Compound	Symmetry	System	Functional	me* [m_0]
Li2TaNbO6	R3	uniaxially strained by +1.2% along [11-20]	PBEsol	1.07
Sr2Pb2O3S	Fmm2	-	LDA (VWN)	0.32
Sc4AlGaN6	C2/m	-	PBE	0.36
In6GaAlN8	P3m1	(0001) in-plane biaxial strain of +3%	LDA	0.05
Ga7P2As5	R3m	-	r2SCAN	0.08
boehmite (HAlO2)	Cmc2_1	(010) biaxial strain, ε∥ = +1.6%, ε⊥ = 0	PBE+D3(BJ)	0.42
Rb2PtC2	P-3m1	-	PBEsol	0.27
InGaAlP3	Cm	-	PBE	0.18
K2ScBO4	F-43m	-	MS2	0.47
LuScAl2O6	Fm-3m	-	PBEsol	0.64
Na5InS4	P2_1/m	(010) in-plane biaxial strain of -0.75%	PBEsol	0.27
Ti3SnO8	C2/m	(001) biaxial strain, ε∥ = +2.4%, ε⊥ = 0	GFN1-xTB (tight binding)	0.93